Calculated properties

Ti4W2Ge5 (Ibam, orthorhombic) was studied in r2SCAN, where its intraband plasma frequency equals 2.33 eV, its RMS Fermi velocity equals 2.65 ×10⁵ m/s, its product of resistivity and mean free path equals 25.8 ×10⁻¹⁶ Ω m², its lowest free-carrier plasma energy equals 1.81 eV, its largest principal value of ωp equals 2.82 eV and its ρ0λ along the best axis equals 19.4 ×10⁻¹⁶ Ω m².
V5Cr4 (I4/mmm, tetragonal) was studied in r2SCAN, where its intraband plasma frequency equals 4.86 eV, its RMS Fermi velocity equals 3.55 ×10⁵ m/s, its product of resistivity and mean free path equals 8.09 ×10⁻¹⁶ Ω m², its lowest free-carrier plasma energy equals 4.16 eV, its largest principal value of ωp equals 6.01 eV and its ρ0λ along the best axis equals 5.17 ×10⁻¹⁶ Ω m².
LaSi2 (C2/m, monoclinic) was studied in r2SCAN, where its intraband plasma frequency equals 2.39 eV, its RMS Fermi velocity equals 4.79 ×10⁵ m/s, its product of resistivity and mean free path equals 43.2 ×10⁻¹⁶ Ω m², its lowest free-carrier plasma energy equals 2.06 eV, its largest principal value of ωp equals 2.60 eV and its ρ0λ along the best axis equals 37.4 ×10⁻¹⁶ Ω m².
Nb2Fe3Ir (P6_3/mmc, hexagonal) was studied in r2SCAN, where its intraband plasma frequency equals 2.15 eV, its RMS Fermi velocity equals 1.73 ×10⁵ m/s, its product of resistivity and mean free path equals 19.9 ×10⁻¹⁶ Ω m², its lowest free-carrier plasma energy equals 2.10 eV, its largest principal value of ωp equals 2.24 eV and its ρ0λ along the best axis equals 17.9 ×10⁻¹⁶ Ω m².
Ba2RuIrGe2 (P-4m2, tetragonal) was studied in r²SCAN+rVV10, where its intraband plasma frequency equals 2.66 eV, its RMS Fermi velocity equals 3.56 ×10⁵ m/s, its product of resistivity and mean free path equals 25.3 ×10⁻¹⁶ Ω m², its lowest free-carrier plasma energy equals 2.52 eV, its largest principal value of ωp equals 2.73 eV and its ρ0λ along the best axis equals 24.4 ×10⁻¹⁶ Ω m².
NiPSe (P2_13, cubic) was studied in r2SCAN, where its intraband plasma frequency equals 3.59 eV, its RMS Fermi velocity equals 3.77 ×10⁵ m/s and its product of resistivity and mean free path equals 15.3 ×10⁻¹⁶ Ω m².
Zr2Sb (P-62m) was studied in r2SCAN, where its intraband plasma frequency equals 2.01 eV, its RMS Fermi velocity equals 1.80 ×10⁵ m/s, its product of resistivity and mean free path equals 26.2 ×10⁻¹⁶ Ω m², its lowest free-carrier plasma energy equals 1.82 eV, its largest principal value of ωp equals 2.10 eV and its ρ0λ along the best axis equals 25.8 ×10⁻¹⁶ Ω m².
Within r2SCAN, LaPdGa4 (Cmcm, orthorhombic) is found to have an intraband plasma frequency of 4.53 eV, an RMS Fermi velocity of 7.08 ×10⁵ m/s, a product of resistivity and mean free path of 18.2 ×10⁻¹⁶ Ω m², a lowest free-carrier plasma energy of 3.69 eV, a largest principal value of ωp of 5.02 eV and a ρ0λ along the best axis of 15.4 ×10⁻¹⁶ Ω m².
Within r2SCAN, L12 CoNi3 is found to have an intraband plasma frequency of 7.16 eV, an RMS Fermi velocity of 3.99 ×10⁵ m/s, a product of resistivity and mean free path of 5.25 ×10⁻¹⁶ Ω m² and a spin polarization P of the electric current of 46 %.
Y2MnB6 (Pbam, orthorhombic) was studied in r2SCAN, where its intraband plasma frequency equals 1.55 eV, its RMS Fermi velocity equals 2.24 ×10⁵ m/s, its product of resistivity and mean free path equals 50.5 ×10⁻¹⁶ Ω m², its lowest free-carrier plasma energy equals 1.19 eV, its largest principal value of ωp equals 1.88 eV and its ρ0λ along the best axis equals 35.1 ×10⁻¹⁶ Ω m².
ZrTi3In2N2 (P3m1, trigonal) was studied in r2SCAN, where its intraband plasma frequency equals 2.97 eV, its RMS Fermi velocity equals 3.37 ×10⁵ m/s, its product of resistivity and mean free path equals 21.4 ×10⁻¹⁶ Ω m², its lowest free-carrier plasma energy equals 2.21 eV, its largest principal value of ωp equals 3.29 eV and its ρ0λ along the best axis equals 17.5 ×10⁻¹⁶ Ω m².
Within r2SCAN, Hf2Zr3Si4 (P2_1/c, monoclinic) is found to have an intraband plasma frequency of 3.08 eV, an RMS Fermi velocity of 3.76 ×10⁵ m/s, a product of resistivity and mean free path of 20.2 ×10⁻¹⁶ Ω m², a lowest free-carrier plasma energy of 2.70 eV, a largest principal value of ωp of 3.59 eV and a ρ0λ along the best axis of 14.9 ×10⁻¹⁶ Ω m².